{"formula": "body-centered cubic Sn", "xc": "RPA@r2SCAN", "ΔE vs. the cubic diamond phase [meV per atom]": 135.9}